Within HSE06 on r2SCAN+rVV10 geometries, Bernal-stacked bilayer BN in the parallel Ab Bc configuration (-4% equibiaxial strain, bottom-up stacking notation, uppercase anions) (remark: not checked against measurements) is found to have a mean electrostatic potential at the upper layer's atoms minus the lower's of 87.9 mV.